Calculated properties

compound  method  Bader volume averaged over Ag sites [Å³]  Bader volume averaged over F sites [Å³]
CsCl-type AgF  DFT-r2SCAN  15.4  10.9